lisiguangite (BiCuPtS3), (010) face, outermost layer BiCuPtS3, subsurface BiCuPtS3 | r²SCAN | empty surface states below conduction bottom 0.19 eV | tensile surface stress averaged over directions 1.2 N/m
orthorhombic Sr2MgN2 [No. 72], (101) face, outermost layer Sr, subsurface N | r²SCAN | empty surface states below conduction bottom 0.89 eV | tensile surface stress averaged over directions 0.0 N/m
AgAl3As2Se2 [P-4m2], (114) surface, ending in AgAl3As2Se2 over AgAl3As2Se2 | r²SCAN | empty surface states below conduction bottom 0.29 eV | tensile surface stress averaged over directions 0.5 N/m
InRhO3 perovskite, (100) face, outermost layer 2 O, subsurface InO | r²SCAN | empty surface states below conduction bottom 0.48 eV | tensile surface stress averaged over directions 2.2 N/m
α-ruthenium tetraphosphide, (010) face, outermost layer P, subsurface P and Ru | r²SCAN | empty surface states below conduction bottom 0.41 eV | tensile surface stress averaged over directions 1.3 N/m
iridarsenite (IrAs2) [P21/c], (100) surface, ending in As over Ir | r²SCAN | empty surface states below conduction bottom 0.56 eV | tensile surface stress averaged over directions 0.6 N/m
monoclinic Mg5CdO6 [No. 12], (131) face, outermost layer O, subsurface Mg5CdO4 | r²SCAN | empty surface states below conduction bottom 0.60 eV | tensile surface stress averaged over directions 3.5 N/m
orthorhombic dysprosium orthoferrite [No. 62], (001) face, outermost layer O, subsurface 2 O and Dy | r²SCAN+U (remark: 4f levels left out) | empty surface states below conduction bottom 0.17 eV | tensile surface stress averaged over directions 4.4 N/m
chalcopyrite BeGeP2, (101) face, outermost layer half a plane of P, subsurface Be | r²SCAN | empty surface states below conduction bottom 0.23 eV | tensile surface stress averaged over directions 3.1 N/m
Y2AlCrO6 [P21/c], (10-1) surface, ending in 2 O over O | r²SCAN+U | empty surface states below conduction bottom 1.24 eV | tensile surface stress averaged over directions 2.0 N/m
rhombohedral Ca4PdO6 [No. 167], (11-20) face, outermost layer Ca2O2, subsurface Ca | r²SCAN | empty surface states below conduction bottom 0.12 eV | tensile surface stress averaged over directions 0.5 N/m
monoclinic Al2Si2O7 [No. 15], (11-1) face, outermost layer 2 O, subsurface AlO | r²SCAN | empty surface states below conduction bottom 0.54 eV | tensile surface stress averaged over directions 4.8 N/m
Sr3Ga3N5 [P-1], (100) surface, ending in N over 2 Sr | r²SCAN | empty surface states below conduction bottom 0.32 eV | tensile surface stress averaged over directions 0.7 N/m
orthorhombic Sr2Fe2O5 [No. 46], (110) face, outermost layer half a plane of Fe, subsurface SrO | r²SCAN+U | empty surface states below conduction bottom 1.19 eV | tensile surface stress averaged over directions -0.2 N/m
orthorhombic La2Zn2O5 [No. 62], (100) face, outermost layer 2 O, subsurface O | r²SCAN | empty surface states below conduction bottom 0.22 eV | tensile surface stress averaged over directions -0.9 N/m
hexagonal Ba3V2O3S4 [No. 173], (11-20) face, outermost layer Ba, subsurface S | r²SCAN | empty surface states below conduction bottom 0.12 eV | tensile surface stress averaged over directions 0.6 N/m
tetragonal Al2BiAs [No. 122], (110) face, outermost layer Al, subsurface BiAs | r²SCAN+rVV10 | empty surface states below conduction bottom 0.38 eV | tensile surface stress averaged over directions 0.6 N/m
monoclinic La2Cu2O5 [No. 15], (001) face, outermost layer Cu, subsurface CuO2 | r²SCAN | empty surface states below conduction bottom 0.43 eV | tensile surface stress averaged over directions 0.6 N/m
Co-åkermanite (Ca2CoSi2O7), (100) face, outermost layer O, subsurface Ca | r²SCAN+U | empty surface states below conduction bottom 0.72 eV | tensile surface stress averaged over directions 0.9 N/m
orthorhombic La4Bi2S9 [No. 62], (100) face, outermost layer half a plane of S, subsurface S, La, BiS, Bi, S, S, S, S, La, La, La, S, S, S, S, La, La, La, S, S, S, S, Bi, BiS, La, S, 2 S and S | r²SCAN+rVV10 | empty surface states below conduction bottom 0.14 eV | tensile surface stress averaged over directions -0.1 N/m
monoclinic Ag2Mg2SeO6 [No. 12], (001) face, outermost layer half a plane of Ag, subsurface 3 O | r²SCAN | empty surface states below conduction bottom 0.52 eV | tensile surface stress averaged over directions 0.0 N/m
monoclinic In2Se5 [No. 9], (010) face, outermost layer Se, subsurface Se and Se | r²SCAN+rVV10 | empty surface states below conduction bottom 0.30 eV | tensile surface stress averaged over directions 0.7 N/m
monoclinic C7H6AgF3N4O3S [No. 4], (101) face, outermost layer H, subsurface F (out of CNHF), CNH (out of CNHF) and 2 C | r²SCAN+rVV10 | empty surface states below conduction bottom 0.63 eV | tensile surface stress averaged over directions 0.2 N/m
monoclinic bismuth selenite [No. 14], (100) face, outermost layer O, subsurface Se | r²SCAN | empty surface states below conduction bottom 0.15 eV | tensile surface stress averaged over directions 0.4 N/m
monoclinic La3AlCrS7 [No. 4], (10-1) face, outermost layer S, subsurface S and La | r²SCAN | empty surface states below conduction bottom 0.14 eV | tensile surface stress averaged over directions 1.6 N/m
orthorhombic Ca2SbF [No. 64], (110) face, outermost layer Sb, subsurface Ca | r²SCAN+rVV10 | empty surface states below conduction bottom 0.12 eV | tensile surface stress averaged over directions 0.1 N/m
orthorhombic Cu2SiS3 [No. 36], (010) face, outermost layer Cu2SiS3, subsurface Cu2SiS3 | r²SCAN | empty surface states below conduction bottom 0.20 eV | tensile surface stress averaged over directions -0.1 N/m
monoclinic MnFeF5 [No. 15], (11-2) face, outermost layer 2 F, subsurface F | r²SCAN+U | empty surface states below conduction bottom 0.12 eV | tensile surface stress averaged over directions 1.4 N/m
triclinic CuSnF6 [No. 2], (10-1) face, outermost layer half a plane of F, subsurface 2 F and CuSn | r²SCAN | empty surface states below conduction bottom 0.58 eV | tensile surface stress averaged over directions 1.5 N/m
orthorhombic phospham [No. 19], (001) face, outermost layer N, subsurface H | r²SCAN | empty surface states below conduction bottom 0.67 eV | tensile surface stress averaged over directions -0.2 N/m
zincospiroffite (Zn2Te3O8), (201) face, outermost layer Te, subsurface O, O, 2 O and Zn | r²SCAN | empty surface states below conduction bottom 0.13 eV | tensile surface stress averaged over directions 0.1 N/m
orthorhombic Pt3V2S8 [No. 55], (100) face, outermost layer S, subsurface Pt, S, S, V and S | r²SCAN | empty surface states below conduction bottom 0.17 eV | tensile surface stress averaged over directions 0.0 N/m